Relaxed structures from a DFT study of an N vacancy near the interface of Al2O3 on Al0.25Ga0.75N(0001)

They can include metastable forms and reference structures, such as a clean host or a free molecule. Learned potentials proposed many of the starting structures, and made any amorphous part.

A periodic cell (Al142Ga112H8N149O158, charge +1), relaxed in HSE06:
569
Lattice="11.037 11.47 0 -11.92 11.47 0 -0.3357 -0.4538 23.5157" pbc="T T T"
N -8.428 12.37 0.018
N 3.042 12.357 0.019
N 5.121 14.651 0.045
N 2.537 4.006 0.126
N -0.531 4.8 0.12
N -3.644 5.499 0.071
N 0.798 10.095 0.067
N -6.318 14.688 0.058
N 2.057 15.476 0.115
N -1.039 16.284 0.125
N 0.348 21.561 0.069
N 0.352 1.688 0.207
N 4.755 6.289 0.243
N -4.566 8.601 0.187
N 6.929 8.557 0.207
N -0.102 13.164 0.205
N -3.222 13.919 0.158
N 8.274 13.871 0.159
N 4.256 17.764 0.204
N 1.748 7.083 0.286
N -1.442 7.854 0.328
N -7.543 9.334 0.251
N 3.95 9.327 0.259
N -2.374 10.943 0.324
N 9.108 10.92 0.337
N -5.391 11.647 0.318
N 6.09 11.624 0.323
N 1.273 18.553 0.281
N -1.912 19.292 0.343
Al -6.746 12.943 0.733
Al 4.725 12.928 0.731
Ga -9.743 13.656 0.731
Ga 1.733 13.653 0.724
Ga 6.895 15.194 0.69
Ga -1.011 3.013 0.757
Ga 1.218 5.259 0.809
Ga -1.915 6.007 0.809
Ga -4.951 6.769 0.779
Ga -8.918 10.631 0.76
Ga 2.563 10.625 0.763
Ga -0.528 11.343 0.809
Ga -1.453 14.481 0.769
Ga -4.58 15.217 0.769
Ga -7.604 15.939 0.793
Ga 3.86 15.938 0.764
Ga 0.752 16.731 0.807
Al 3.033 19.047 0.847
Ga -0.97 22.817 0.816
Al 3.496 7.578 0.864
Ga 0.354 8.354 0.855
Ga -2.82 9.103 0.897
Ga 8.663 9.102 0.921
Al -5.824 9.842 0.86
Al 5.662 9.829 0.873
Al -3.649 12.203 0.884
Al 7.835 12.192 0.888
Ga -2.414 17.474 0.88
Ga -5.347 18.215 0.872
Ga -0.099 19.823 0.861
N -0.972 2.975 2.709
N 4.307 4.495 2.746
N -4.967 6.804 2.734
N 3.394 7.563 2.746
N -5.829 9.898 2.746
N -8.936 10.674 2.72
N 2.545 10.67 2.723
N -6.755 12.874 2.675
N 4.722 12.866 2.674
N -9.775 13.645 2.704
N 1.703 13.642 2.699
N -1.415 14.444 2.715
N -4.529 15.206 2.732
N 6.945 15.201 2.688
N 3.86 15.964 2.723
N 2.944 19.035 2.733
N 1.232 5.306 2.761
N -1.876 6.019 2.763
N 6.514 6.804 2.8
N 0.386 8.31 2.795
N -2.763 9.097 2.812
N 8.717 9.095 2.831
N 5.656 9.891 2.755
N -0.538 11.374 2.751
N 10.94 11.376 2.756
N -3.687 12.164 2.76
N 7.792 12.156 2.765
N 0.781 16.775 2.757
N -2.32 17.488 2.813
N -0.062 19.781 2.797
Ga -7.62 9.37 3.347
Al -5.426 11.657 3.341
Al 6.053 11.658 3.344
Al -8.486 12.405 3.339
Al 2.994 12.404 3.338
Ga -6.301 14.665 3.346
Ga 5.186 14.668 3.319
Ga 2.099 15.448 3.344
Ga 4.301 17.757 3.35
Ga 0.356 1.704 3.359
Ga 2.536 3.979 3.355
Ga -0.539 4.753 3.382
Ga -3.657 5.508 3.356
Ga 4.733 6.286 3.383
Al 1.673 7.048 3.38
Ga -1.419 7.811 3.382
Ga -4.535 8.583 3.403
Ga 6.948 8.596 3.437
Ga 3.861 9.371 3.358
Ga 0.802 10.118 3.399
Ga -2.322 10.892 3.393
Ga 9.157 10.9 3.403
Ga -0.081 13.167 3.359
Ga -3.186 13.942 3.377
Ga 8.283 13.952 3.356
Ga -0.973 16.214 3.402
Ga -4.097 16.979 3.415
Al 1.231 18.518 3.377
Ga -1.857 19.29 3.409
Ga 0.361 21.592 3.401
N -5.403 11.651 5.24
N 6.075 11.651 5.243
N 0.307 1.725 5.314
N -2.702 2.479 5.314
N 2.537 3.979 5.304
N -0.557 4.71 5.341
N -3.673 5.546 5.31
N -6.69 6.316 5.307
N 4.786 6.317 5.331
N 1.659 7.038 5.278
N -1.449 7.841 5.332
N -7.644 9.389 5.296
N 3.835 9.39 5.305
N -10.658 10.13 5.344
N 0.82 10.129 5.344
N -2.311 10.841 5.344
N -8.52 12.37 5.255
N 2.958 12.369 5.254
N -0.133 13.193 5.314
N -3.14 13.947 5.326
N -6.282 14.686 5.295
N 5.197 14.686 5.277
N 2.097 15.449 5.296
N -4.114 17.016 5.349
N 1.217 18.507 5.274
N -4.495 8.564 5.353
N 6.984 8.569 5.377
N 9.168 10.843 5.352
N -0.996 16.177 5.354
N -1.889 19.313 5.351
Ga 2.09 2.194 5.948
Al -0.981 2.961 5.948
Ga -4.069 3.736 5.917
Ga 4.31 4.508 5.904
Ga -1.88 6.029 5.921
Al -4.953 6.807 5.908
Al 6.522 6.812 5.929
Ga -8.053 7.583 5.913
Ga 3.419 7.587 5.926
Ga 0.341 8.329 5.939
Al -2.749 9.087 5.93
Al 8.732 9.093 5.947
Ga -5.851 9.869 5.912
Ga 5.625 9.876 5.926
Al -8.931 10.633 5.923
Al 2.546 10.635 5.927
Ga -3.639 12.147 5.93
Ga 7.839 12.156 5.929
Ga -6.75 12.897 5.906
Ga 4.729 12.903 5.901
Ga 1.652 13.664 5.945
Ga -4.51 15.201 5.935
Ga 3.875 15.978 5.889
Ga -2.314 17.5 5.939
Ga -0.094 19.801 5.943
Ga -0.093 -0.077 5.965
Ga 1.215 5.256 5.954
Ga -0.535 11.389 5.963
Al -1.416 14.427 5.956
Ga 0.782 16.726 5.955
N 4.266 4.498 7.84
N -4.947 6.808 7.795
N 6.53 6.812 7.811
N -2.727 9.101 7.826
N 8.752 9.104 7.838
N -8.913 10.607 7.822
N 2.564 10.61 7.827
N 3.829 15.967 7.829
N -0.058 -0.048 7.921
N 2.055 2.23 7.923
N -0.982 2.908 7.858
N -4.043 3.703 7.869
N 1.248 5.228 7.929
N -1.863 6.014 7.863
N -8.046 7.623 7.865
N 3.428 7.626 7.876
N 0.346 8.317 7.887
N -5.894 9.877 7.858
N 5.582 9.881 7.869
N -0.501 11.42 7.92
N -3.636 12.175 7.885
N 7.841 12.179 7.886
N -6.762 12.915 7.854
N 4.717 12.918 7.852
N 1.617 13.699 7.921
N -1.419 14.376 7.862
N -4.484 15.171 7.88
N 0.812 16.698 7.928
N -2.3 17.485 7.874
N -0.092 19.788 7.888
Ga -6.721 6.299 8.413
Ga 4.754 6.302 8.42
Ga -4.518 8.618 8.436
Ga 6.959 8.624 8.446
Ga -6.297 14.706 8.44
Ga 5.185 14.708 8.44
Al 0.327 1.692 8.542
Al -2.732 2.453 8.461
Al 2.567 3.972 8.482
Ga -0.575 4.721 8.506
Ga -3.639 5.524 8.467
Ga 1.675 7.055 8.511
Ga -1.423 7.795 8.505
Al -7.622 9.379 8.465
Al 3.854 9.383 8.473
Ga -10.67 10.098 8.536
Ga 0.808 10.096 8.537
Ga -2.284 10.886 8.501
Ga 9.194 10.893 8.504
Ga -5.419 11.66 8.5
Ga 6.058 11.667 8.506
Ga -8.528 12.391 8.505
Ga 2.955 12.394 8.51
Al -0.109 13.158 8.542
Al -3.169 13.918 8.459
Al 2.133 15.44 8.477
Ga -1.01 16.19 8.507
Ga -4.08 16.997 8.47
Ga 1.24 18.526 8.506
Ga -1.861 19.269 8.509
N -2.702 2.474 10.344
N -6.708 6.277 10.333
N 4.768 6.281 10.338
N -3.138 13.942 10.338
N 2.65 3.98 10.392
N -3.666 5.536 10.416
N -4.538 8.697 10.37
N 6.938 8.702 10.378
N -7.623 9.414 10.362
N 3.854 9.416 10.368
N -2.262 10.884 10.449
N 9.216 10.888 10.45
N -6.318 14.74 10.372
N 5.164 14.74 10.377
N 2.215 15.448 10.385
N -4.109 17.01 10.415
N 0.301 1.683 10.492
N -0.603 4.7 10.478
N 1.693 7.028 10.484
N -1.417 7.76 10.452
N -10.628 10.046 10.5
N 0.851 10.044 10.502
N -5.455 11.674 10.461
N 6.022 11.679 10.466
N -8.555 12.36 10.472
N 2.93 12.362 10.48
N -0.132 13.15 10.491
N -1.039 16.17 10.475
N 1.256 18.5 10.478
N -1.855 19.234 10.453
Ga -4.073 3.717 10.921
Ga 1.233 5.2 10.894
Ga -4.514 15.187 10.901
Ga 0.8 16.671 10.882
Al -1.021 2.934 11.043
Al 4.382 4.562 10.981
Ga -4.973 6.865 10.956
Ga 6.503 6.869 10.958
Ga -7.979 7.597 10.969
Ga 3.494 7.6 10.971
Ga -2.731 9.107 11
Ga 8.749 9.112 10.997
Al -5.882 9.905 10.983
Al 5.594 9.912 10.99
Ga -3.635 12.162 11.05
Ga -6.796 12.979 11.01
Ga 4.685 12.984 11.029
Al -1.455 14.402 11.032
Al 3.944 16.03 10.985
Ga 2.082 2.228 11.056
Ga 0.34 8.255 11.145
Al -8.924 10.601 11.103
Al 2.554 10.602 11.111
Ga 7.842 12.163 11.06
Ga 1.648 13.7 11.063
Ga -0.098 19.727 11.14
Ga -1.94 6.011 11.171
Ga -11.978 11.288 11.183
Ga -0.498 11.285 11.184
Ga -2.378 17.483 11.161
H -3.592 12.208 12.591
H 7.882 12.193 12.6
O 1.156 4.985 12.725
O -4.871 7.342 12.722
O 6.602 7.351 12.723
O -6.141 9.896 12.723
O 5.33 9.915 12.731
O -4.584 14.826 12.727
O -7.178 16.232 12.746
O 0.743 16.458 12.71
O -7.594 7.473 12.771
O 3.88 7.484 12.773
O -2.405 8.956 12.822
O -7.183 13.474 12.825
O 6.898 14.835 12.755
O 4.299 16.222 12.752
O -2.845 20.435 12.819
O -1.071 2.977 12.871
O -8.883 10.786 12.899
O 2.591 10.786 12.908
O 4.305 13.482 12.852
O -1.501 14.437 12.856
O 1.869 2.413 12.981
O -2.469 6.11 13.009
O 0.239 7.871 13.048
O -0.239 10.721 12.992
O 1.445 13.894 12.986
O -2.909 17.592 12.993
O -0.194 19.343 13.042
O -0.678 22.198 12.99
Al -3.757 19.121 13.546
Al -3.315 7.643 13.555
Al -6.231 14.836 13.594
Al 5.256 14.847 13.631
Al 0.515 3.553 13.666
Al -6.147 8.285 13.69
Al 5.324 8.302 13.689
Al -3.158 14.296 13.714
Al 0.083 15.032 13.653
Al -2.717 2.849 13.754
Al 4.001 6.044 13.791
Al 0.839 6.369 13.785
Al -7.311 10.72 13.822
Al 4.165 10.746 13.84
Al 3.562 17.503 13.794
Al 0.415 17.841 13.77
Al -0.898 9.186 13.943
Al -1.339 20.66 13.939
Al -8.596 13.6 13.954
Al 2.891 13.624 13.984
Al -10.336 11.149 14.186
Al 1.149 11.139 14.185
O -0.361 5.365 14.61
O -3.212 12.742 14.622
O 8.261 12.751 14.634
O -0.786 16.809 14.569
O 1.98 17.636 14.649
O 2.417 6.168 14.65
O 6.976 8.567 14.745
Al -2.143 5.705 14.796
O -4.504 8.554 14.753
O -6.371 11.855 14.803
O 5.12 11.866 14.828
O -7.789 14.972 14.805
Al -2.567 17.171 14.762
O -6.366 6.773 14.914
O 5.11 6.784 14.912
O -7.229 9.297 14.862
O 4.249 9.31 14.867
O 3.717 14.989 14.851
O -1.882 7.6 14.993
O -8.814 12.142 14.986
O 2.68 12.144 14.992
O -5.228 14.354 15.041
O -2.903 15.426 14.996
O -2.301 19.075 14.967
O 0.451 0.795 15.077
O -2.446 3.955 15.056
O 0.758 9.639 15.128
O -1.989 10.188 15.115
O 9.489 10.195 15.115
O 0.02 12.26 15.065
O 6.259 14.379 15.092
O 0.319 21.114 15.119
Al -1.733 11.908 15.251
Al 9.736 11.916 15.267
O 0.841 3.352 15.404
Al -4.867 12.539 15.416
Al 6.616 12.556 15.446
O 0.419 14.81 15.39
O -3.949 5.849 15.541
O -4.383 17.328 15.518
Al -3.459 9.534 15.833
Al 8.014 9.548 15.829
Al -4.962 7.235 16.008
Al 6.522 7.242 15.991
Al -4.416 15.594 16.105
Al -3.969 4.137 16.188
Al -0.118 4.745 16.336
Al -7.397 12.209 16.336
Al -0.522 16.198 16.296
Al 2.359 6.346 16.419
O -4.205 11.001 16.395
O 7.286 11.01 16.415
Al 4.087 12.218 16.361
Al 1.931 17.814 16.417
Al -7.617 15.309 16.526
Al 0.552 1.934 16.559
Al -7.44 9.023 16.55
Al 4.038 9.027 16.554
Al 0.124 13.389 16.553
Al 3.919 15.319 16.593
O -8.956 8.096 16.735
O 2.526 8.095 16.741
O -2.143 17.162 16.749
O -1.157 1.283 16.791
O -1.727 5.692 16.832
Al 0.994 9.103 16.778
O -1.589 12.737 16.778
Al 0.562 20.58 16.765
O 0.749 6.138 16.889
Al -1.831 7.473 16.913
O 0.314 17.6 16.859
Al -2.258 18.952 16.866
O -3.488 8.175 16.984
O -5.765 12.798 17.017
O -3.916 19.645 16.962
O 5.721 12.797 17.05
O -8.106 13.721 17.118
O 3.379 13.726 17.143
O -6.021 15.863 17.109
O -6.166 7.942 17.224
O 5.329 7.952 17.222
O 5.493 15.88 17.24
O 3.264 5.094 17.28
O -0.668 8.776 17.31
O -7.528 10.655 17.294
O 3.964 10.654 17.308
O 2.829 16.572 17.296
O -1.101 20.248 17.29
O -0.644 14.881 17.539
O -0.197 3.413 17.564
O -3.418 15.16 17.594
O -2.981 3.701 17.675
Al -4.758 11.747 17.913
Al 6.731 11.742 17.939
Al -2.309 13.841 17.925
Al -1.862 2.384 17.961
O -10.398 12.81 18.015
O 1.07 12.799 18.012
O -9.919 9.805 18.365
O 1.569 9.8 18.37
Al -2.791 16.712 18.419
Al -2.401 5.246 18.565
O -3.437 12.572 18.631
O 8.053 12.566 18.657
Al -8.703 13.688 18.776
Al 2.814 13.701 18.818
O -2.199 18.553 18.812
O -1.753 7.119 18.873
Al -6.419 7.584 18.946
Al 5.077 7.589 18.939
Al -6.09 16.013 18.872
Al -1.201 9.211 18.983
Al -1.63 20.698 18.951
O -5.581 10.706 19.081
O 5.914 10.681 19.099
Al -10.397 11.383 19.111
Al 1.079 11.38 19.108
Al 5.441 16.016 19.059
O 2.108 3.595 19.231
Al 2.936 5.216 19.25
O -2.798 10.026 19.231
O 8.691 10.001 19.237
Al -7.4 10.566 19.209
Al 4.087 10.566 19.22
O -0.639 10.93 19.195
O 1.647 15.058 19.236
Al 2.477 16.687 19.245
O -1.076 22.405 19.182
Al 0.273 3.373 19.347
O 4.664 5.916 19.263
O -7.748 8.729 19.267
O 3.75 8.725 19.279
Al -0.183 14.837 19.33
O -4.439 16.626 19.347
O 4.198 17.392 19.308
O 1.694 6.554 19.383
O 1.224 18.029 19.355
O -0.923 2.067 19.497
O -0.84 4.845 19.51
Al 1.946 8.363 19.535
O -8.525 11.999 19.474
O 2.958 11.992 19.479
O -1.392 13.546 19.478
O -7.128 14.703 19.514
O 4.329 14.669 19.538
O -1.309 16.308 19.471
Al 1.49 19.831 19.523
O -3.956 5.119 19.581
Al -2.088 11.866 19.564
Al 9.403 11.867 19.581
Al -0.187 6.575 19.701
Al -4.378 9.607 19.726
Al 7.116 9.578 19.739
Al -0.644 18.04 19.671
O -4.997 8.019 19.814
O 6.505 7.979 19.83
O -0.347 19.894 19.948
O 0.119 8.428 19.962
O -10.339 11.121 21.024
O 1.139 11.122 21.023
Al -4.327 16.539 21.1
O 0.557 3.547 21.228
O 3.112 5.019 21.188
O -7.505 10.527 21.188
O 3.982 10.528 21.198
O -5.225 13.48 21.188
O 6.258 13.474 21.231
O 0.063 15.018 21.226
O 2.585 16.514 21.176
O -9.448 8.582 21.343
O -2.659 12.021 21.296
O 8.832 11.984 21.301
O 2.044 8.588 21.353
O -8.489 13.68 21.435
O 2.941 13.675 21.433
Al 4.768 14.328 21.423
Al -6.696 14.352 21.381
O 5.338 16.15 21.426
O -1.139 17.753 21.439
O -2.552 3.765 21.485
Al -3.899 5.046 21.518
O -0.672 6.292 21.465
O 7.242 9.625 21.515
O -4.257 9.681 21.498
Al -8.734 11.848 21.548
Al 2.735 11.845 21.549
O -3.072 15.31 21.474
O -6.03 16.186 21.495
O -3.473 6.846 21.611
O 4.817 7.548 21.613
O -6.669 7.558 21.601
O -1.466 9.205 21.626
Al 0.469 9.519 21.632
O -1.915 20.633 21.649
Al 0.023 20.982 21.634
Al -0.893 4.469 21.718
Al 1.772 15.03 21.74
Al -1.365 15.953 21.724
O -3.936 18.201 21.654
Al 2.253 3.557 21.756
Al -4.867 7.995 21.757
Al 6.608 7.959 21.78
Al -3.63 13.521 21.777
Al 7.875 13.509 21.781
Al 4.507 5.808 21.897
Al -7.823 8.919 21.898
Al 3.663 8.922 21.907
Al 4.013 17.283 21.851
Al -1.862 7.464 22.016
Al -2.745 10.404 22.02
Al 8.741 10.38 22.035
Al -2.315 18.904 22.036
H 0.01 1.212 22.703
H -0.445 12.689 22.702
H 1.379 6.659 22.783
H -5.702 11.164 22.81
H 5.777 11.156 22.815
H 0.916 18.125 22.778
